formula, space group, theory, result
Ni5AlP2, Immm, DFT (r2SCAN), spectral extent of optical hyperbolicity 0.00 eV; interband ε_2 averaged over 800–2500 nm 38
Na2Li3IrO6, C2/m, DFT (r2SCAN), saturation magnetisation μ_0M_s 0.19 T; spin polarization at E_F 100 %
C24H22Cl6N6O4Zn, C2, r²SCAN+rVV10, density-of-states mass of conduction electrons 15 m_e; effective density of states for electrons at T = 300 K 1.5e+21 cm⁻³; energy separation between the two lowest conduction bands 0.00 eV; valence-band hole effective mass 29 m_e; hole density-of-states effective mass 16 m_e; N_v at 300 K 1.5e+21 cm⁻³
RuAgP, P4/nmm, DFT (r2SCAN), cell volume per atom 16 Å3/atom
Ti2NbPtN, P4/mmm, DFT (r2SCAN), 2p orbital population per N atom (occupied states) 4.1; occupied N 2p band center relative to the Fermi level -5.78 eV
Cu2UBr6, C2/c, r²SCAN+rVV10, distance between the nearest copper and bromine atoms 2.34 Å; distance between the nearest uranium and bromine atoms 2.79 Å
Na2PdH6, Fm-3m, hybrid DFT (HSE06), computed E_g (direct) 4.70 eV; computed fundamental gap including spin–orbit effects 3.84 eV
Ce2Zn5Pb, Cmcm, DFT (r2SCAN), Ce 5d PDOS at E_F (states/eV/Ce atom) 0.71; Ce 4f PDOS at E_F (states/eV/Ce atom) 0.85; Zn 3d PDOS at E_F (states/eV/Zn atom) 0.007; Pb 6s PDOS at E_F (states/eV/Pb atom) 0.007; Pb 6p PDOS at E_F (states/eV/Pb atom) 0.18
Y2PdGe3, Fmmm, DFT (r2SCAN), "optical dielectric constant (real part, 633 nm) 5.2; ε_2 at 633 nm 23"
La2NiPd3Sb4, P-4m2, DFT (r2SCAN), E_f -0.9 eV atom⁻¹
MnAu6In, C2/m, DFT (r2SCAN), 3d orbital population per Mn atom (occupied states) 5.4; occupied Mn 3d band center relative to the Fermi level -3.56 eV; 5d orbital population per Au atom (occupied states) 9.7; occupied Au 5d band center relative to the Fermi level -4.70 eV; 5s orbital population per In atom (occupied states) 1.4; occupied In 5s band center relative to the Fermi level -6.13 eV
Ba2SnTe4, P21/c, hybrid DFT (HSE06), computed bandgap 1.4 eV
NaSn(C2O4)F·H2O, P-1, r²SCAN+rVV10, energy offset between the first and second valence bands 0.34 eV
La2ZnMnO6, P21/c, r²SCAN+U, compression modulus 164 GPa
Bi2Se2S, R-3m, r²SCAN+rVV10, electric field gradient V_zz at S 2.31 ×10²¹ V/m²; (V_xx − V_yy)/V_zz at the S site 0.00; unsigned quadrupole coupling constant (QCC) of S 3.88 MHz; S NQR frequency ν_NQR (highest line) 1.94 MHz
K3CaMn2Cl9, P-3m1, r²SCAN+U+rVV10, cell volume per atom 27 Å3/atom